Computed values

Formula  Space group  System  Functional  Result
cubic AuCu4Sn  F-43m, #216  In-on-Sn substitution, on 1 of 4 sublattice sites  r2SCAN-L  density of states within about 0.4 eV of the Fermi level 0.368 states/eV per atom
tetragonal Fe2PtPdSi2  P4mm, #99  Cr-on-Fe substitution, on 1 of 8 sublattice sites  PBEsol  substitution energy 0.84 eV
Al2SiSe  I-42d  -  HSE12  electron effective mass 0.34 electron masses
MoMnGaN  P-3m1  neutral Mn-on-Ga antisite, 32-atom cell  PBEsol  density of states within about 0.4 eV of the Fermi level 0.654 states/eV per atom; spin polarisation near the Fermi level -20.13 %; net spin moment of the cell 17.48 μB; largest spin moment on one atom 3.242 μB